When an O atom (bonded to 1 In and 2 Ga at 1.88 to 2.23 Å) in amorphous InGaZnO4 with a low mass density of 5.24 g cm⁻³ (no defects, quench #1) is calculated with LAK on r2SCAN geometries (remark: such values missed their lab check; a learned potential made the glass), the quadrupole coupling C_Q of ¹⁷O is 4.21 MHz.